r²SCAN with spin–orbit coupling predicts that Cu2InGaSe4 (space group I-4, no. 82) (remark: The undoped crystal's own electrons and holes change the coefficient by 10 μV/K or more up to 10¹⁹ per cm³ at 600 K and up to 10²⁰ at 900 K, and the second set's often at heavier doping and lower temperature too. Those values, of which some even have their sign reversed, hang on the gap, and on giving electrons and holes the same relaxation time. r2SCAN usually makes a gap too narrow. HSE06 gives these bands a gap of 1.03 eV) has an intrinsic conductivity per unit relaxation time (σ/τ) at T = 300 K of 0.0071 ×10¹⁸ per Ω m s, an intrinsic conductivity per unit relaxation time (σ/τ) at T = 600 K of 0.27 ×10¹⁸ per Ω m s and an intrinsic conductivity per unit relaxation time (σ/τ) at T = 900 K of 1.1 ×10¹⁸ per Ω m s.